First-principles data

formula  symmetry  theory  magnetic moment [μB per atom]
orthorhombic Be3 Se4 Zn1  Pmn2₁, orthorhombic  DFT-r2SCAN  0.0